First-principles data

crystal  symmetry  theory  energy to give off solid Gd [eV per atom]
GdPd3  Pm-3m  r²SCAN  3.37